Calculated properties

Task: estimate the TASK on r2SCAN geometries result for MgZnO2 (Pmc21) with Ce on 3.12% of the Zn sites (6.6×10²⁰ cm⁻³) (ordered alloy, periodic array of neutral dopants, at the undoped r2SCAN lattice, no spin-orbit coupling) (remark: not checked against measurements).
Answer: shift on doping of the lowest level into which the valence band edge splits (majority spin) -0.075 eV, spectral weight of the lowest level into which the valence band edge splits (majority spin) 36 %, shift on doping of the second-lowest level into which the valence band edge splits (majority spin) 0.026 eV and spectral weight of the second-lowest level into which the valence band edge splits (majority spin) 56 %

Task: estimate the TASK on r2SCAN geometries result for I-doped wurtzite CdSe (P6₃mc) with I on 1.39% of the Se sites (2.4×10²⁰ cm⁻³) (regular array of uncharged dopant atoms, r2SCAN+rVV10-optimized cell of the undoped host, spin-orbit effects omitted) (remark: not checked against measurements).
Answer: shift on doping of the lowest level into which the valence band edge splits -0.250 eV, spectral weight of the lowest level into which the valence band edge splits 8 %, shift on doping of the second-lowest level into which the valence band edge splits 0.003 eV and spectral weight of the second-lowest level into which the valence band edge splits 91 %

Q: What does TASK on r2SCAN geometries give for GaAs (F-43m) with Cl on 3.12% of the As sites (6.9×10²⁰ cm⁻³) (periodic array of neutral dopants, at the undoped r2SCAN lattice, site symmetry mm2, no spin-orbit coupling) (remark: not checked against measurements)?
A: The shift on doping of the lowest level into which the valence band edge splits is -0.117 eV, the spectral weight of the lowest level into which the valence band edge splits is 59 %, the shift on doping of the second-lowest level into which the valence band edge splits is 0.078 eV and the spectral weight of the second-lowest level into which the valence band edge splits is 29 %.

Q: What does LAK on r2SCAN geometries give for MgZnO2, Pmc2₁ phase, with 6.25% of Zn replaced by Ge (1.3 × 10^21 cm^-3) (ordered (non-random) alloy, ordered array of neutral dopants, undoped-host r2SCAN cell, site point group Cs, SOC off) (remark: not checked against measurements; another form is close in energy, and other methods may prefer it)?
A: The shift on doping of the lowest level into which the valence band edge splits is -0.218 eV, the spectral weight of the lowest level into which the valence band edge splits is 14 %, the shift on doping of the second-lowest level into which the valence band edge splits is 0.055 eV and the spectral weight of the second-lowest level into which the valence band edge splits is 65 %.

Q: What does TASK on r2SCAN geometries give for P-4m2 InAlP2 doped with 6.8×10^20 cm^-3 Ge on P sites (3.12% substitution) (chemically ordered alloy, periodic neutral impurities, r2SCAN lattice of the undoped host, spin-orbit coupling neglected) (remark: not checked against measurements; the valence band edge is ill-defined)?
A: The shift on doping of the lowest level into which the valence band edge splits (minority spin) is -0.227 eV, the spectral weight of the lowest level into which the valence band edge splits (minority spin) is 29 %, the shift on doping of the second-lowest level into which the valence band edge splits (minority spin) is 0.134 eV, the spectral weight of the second-lowest level into which the valence band edge splits (minority spin) is 45 %, the shift on doping of the third-lowest level into which the valence band edge splits (minority spin) is 0.668 eV and the spectral weight of the third-lowest level into which the valence band edge splits (minority spin) is 20 %.

Task: estimate the HSE06 on r2SCAN geometries result for hexagonal InN (P63mc) with Si substituting for 6.25% of the In atoms (2.0×10²¹ cm⁻³) (periodic neutral impurities, r2SCAN lattice of the undoped host, spin-orbit coupling neglected) (remark: not checked against measurements).
Answer: shift on doping of the lowest level into which the valence band edge splits -0.634 eV, spectral weight of the lowest level into which the valence band edge splits 8 %, shift on doping of the second-lowest level into which the valence band edge splits -0.048 eV and spectral weight of the second-lowest level into which the valence band edge splits 78 %

Q: What does DFT-r2SCAN give for P-site-doped GaP (F-43m) with 7.7×10²⁰ Si atoms per cm³ (3.12% of that sublattice) (periodic neutral impurities, r2SCAN lattice of the undoped host, spin-orbit coupling neglected) (remark: not checked against measurements)?
A: The shift on doping of the lowest level into which the valence band edge splits is -0.648 eV, the spectral weight of the lowest level into which the valence band edge splits is 9 %, the shift on doping of the second-lowest level into which the valence band edge splits is 0.162 eV and the spectral weight of the second-lowest level into which the valence band edge splits is 90 %.

Q: What does LAK on r2SCAN geometries give for Ga-site-doped GaSb (F-43m) with 5.5×10²⁰ Y atoms per cm³ (3.12% of that sublattice) (supercell with periodic neutral dopants, lattice constants from r2SCAN+rVV10 for the undoped host, 3m site, no spin-orbit) (remark: not checked against measurements; another form is close in energy, and other methods may prefer it)?
A: The shift on doping of the lowest level into which the valence band edge splits is 0.053 eV, the spectral weight of the lowest level into which the valence band edge splits is 47 %, the shift on doping of the second-lowest level into which the valence band edge splits is 0.129 eV and the spectral weight of the second-lowest level into which the valence band edge splits is 41 %.

Task: estimate the TASK on r2SCAN geometries result for SiGe (F-43m) with Zn on 1.56% of the Ge sites (3.7×10²⁰ cm⁻³) (ordered alloy, periodic array of neutral dopants, at the undoped r2SCAN lattice, no spin-orbit coupling) (remark: not checked against measurements).
Answer: shift on doping of the lowest level into which the valence band edge splits -0.441 eV, spectral weight of the lowest level into which the valence band edge splits 18 %, shift on doping of the second-lowest level into which the valence band edge splits 0.191 eV and spectral weight of the second-lowest level into which the valence band edge splits 81 %

Q: What does LAK on r2SCAN geometries give for C-doped AlN (P63mc, 1.39% of Al sites substituted, 6.7×10²⁰ cm⁻³) (neutral-dopant supercell, cell held at the pristine r2SCAN lattice, mirror-only site symmetry, spin-orbit coupling omitted) (remark: not checked against measurements; another form is close in energy, and other methods may prefer it)?
A: The shift on doping of the lowest level into which the valence band edge splits (majority spin) is -0.235 eV, the spectral weight of the lowest level into which the valence band edge splits (majority spin) is 15 %, the shift on doping of the second-lowest level into which the valence band edge splits (majority spin) is 0.047 eV and the spectral weight of the second-lowest level into which the valence band edge splits (majority spin) is 80 %.